AgLaCaSeTe2 (#63) / HISS+SOC / electron effective mass m* 0.64 m₀
Zr2NaKO6 (#8) / HSE06 / electron effective mass m* 1.21 m₀
ordered Mg0.5Hg0.5S (#160) / PBEsol+D3(BJ) / electron effective mass m* 0.11 m₀
Ti2N2O (#139) / PBEsol+U (remark: doubtful) / electron effective mass m* 0.34 m₀
HfCaN2 (#122) / HSE06 / electron effective mass m* 0.47 m₀
Zn5CdSSe5 (#8) / r2SCAN / electron effective mass m* 0.13 m₀
TiGa3AlO8 (#8) / r2SCAN (remark: doubtful) / electron effective mass m* 1.62 m₀
ordered MgSe0.5Te0.5 (#123) / PBEsol / electron effective mass m* 0.24 m₀
AlRbTe2 (#140) / LDA / electron effective mass m* 0.32 m₀
Ba2NaKBr6 (#146) / r2SCAN / electron effective mass m* 0.39 m₀
AuMgCsTe2 (#67) / r2SCAN / electron effective mass m* 0.40 m₀
Ca3Al3Si2NbO14 (#150) / MGGAC (remark: doubtful) / electron effective mass m* 3.09 m₀
ScYGe2O7 (#5) / r²SCAN+D3(BJ)-ATM / electron effective mass m* 0.48 m₀
ZnMgCa4O6 (#12) / r²SCAN+D3(BJ) / electron effective mass m* 0.43 m₀
SnNa2GeTe4 (#42) / r2SCAN / electron effective mass m* 0.27 m₀
Pb2RbCsSTe2 (#8) / r2SCAN / electron effective mass m* 0.63 m₀